When polar orthorhombic (Pca21) Hf0.5Zr0.5O2 with Sc on 6.25% of the cation sites, compensating vacancies on 1.56% of the O sites and uncompensated vacancies on 3.12% of the O sites (stress-free, one quasi-random Hf15Zr15Sc2O61 cell, uniform polarization reversal with the polar and spacer layers swapping roles) is calculated with GGA-PBEsol (remark: the same calculation in r2SCAN+rVV10 missed its lab check; real films switch at far lower fields), the intrinsic switching field from the maximum slope of the energy path, forward is 10.8 MV/cm and the intrinsic coercive field for backward switching, from the steepest slope of the energy path is 5.9 MV/cm.
When the reaction [O]* + MoO2(acac)2 → acac* + [O]MoO2(acac) (MoO2(acac)2 = bis(acetylacetonato)dioxomolybdenum) at a full inhibitor layer of acetic acid (bound by AcOH → C2H3O* + O* + ½ H2; 3.9 per nm²) on clean molybdenum (110) surface (1.54 nm² cell, gas at 10 Pa) is calculated with transition-state theory on rev-vdW-DF2//r²SCAN+rVV10 (remark: not checked against measurements; no saddle was found; the products lie above the transition state; with estimated vibrations), the log₁₀ of the net reaction rate per surface site (s⁻¹) at 150 °C, side reactions ignored is -41.3, the log₁₀ of the net reaction rate per surface site (s⁻¹) at 250 °C, side reactions ignored is -29.4 and the log₁₀ of the net reaction rate per surface site (s⁻¹) at 350 °C, side reactions ignored is -21.3.